Computed values

SiCH₃(ads) → CH₃(ads) + Si(ads) on the Ru(0001) surface by RPBE//rev-vdW-DF2 (remark: not checked against measurements) → reaction energy at infinite separation of the adsorbed species 0.73 eV
bare Mo(110), reaction SiMe(NMe2)3 → C7H20N3Si* + H* (by C-H scission; SiMe(NMe2)3 = tris(dimethylamino)(methyl)silane), 1.12 nm² cell by RPBE//r2SCAN+rVV10 (remark: not checked against measurements) → adsorbed-product state energy with respect to the isolated reactants (with annealing of the surface) 0.16 eV